Formula & Space group & Case & Theory & Surface formation energy [J m-2] \\
\hline
CdAs$_{2}$O$_{6}$ (cadmium metaarsenate) & P$\bar{3}$1m & (10$\bar{1}$2) surface & DFT (r2SCAN) & 0.91 \\
Au5 Tl1 & P6/mmm & (21$\bar{3}$0) surface & DFT (r2SCAN) & 0.66 \\
B1 H3 Li1 & P2$_{1}$/c & (021) surface & r2SCAN+rVV10 & 0.32 \\
Nb2FeB2 & P4/mbm & (211) surface & DFT (r2SCAN) & 3.20 \\
Mn1 Ni7 & Fm$\bar{3}$m & (110) surface & DFT (r2SCAN) & 2.43 \\
Fe3 Rh1 & P4/mmm & (201) surface & DFT (r2SCAN) & 2.61 \\
Y5Au2 & C2/c & (100) surface & DFT (r2SCAN) & 1.19 \\
Al1 Bi1 Mg14 & P$\bar{6}$m2 & (0001) surface & DFT (LDA) & 0.57 \\
LiZnP (lithium zinc phosphide) & F$\bar{4}$3m & (211) surface & r2SCAN+rVV10 & 1.04 \\
β-Ti3Au & Pm-3n & (310) surface & DFT (r2SCAN) & 2.18 \\
S1 Se1 Tl1 & C2 & (021) surface & r2SCAN+rVV10 & 0.30 \\
Cu1 Er1 In1 & P$\bar{6}$2m & (11$\bar{2}$1) surface & DFT (r2SCAN) & 1.23 \\
Ca2 Ge3 Pd4 & Cmce & (101) surface & DFT (r2SCAN) & 0.94 \\
Mo1 Ru2 & C2/m & (001) surface & DFT (r2SCAN) & 2.99 \\
ordered Mg$_{0.4}$Cd$_{0.2}$Zn$_{0.4}$Te & I$\bar{4}$m2 & (100) surface & r2SCAN+rVV10 & 0.43 \\
Ge2 Rh2 Sm1 & I4/mmm & (105) surface & DFT (r2SCAN) & 1.38 \\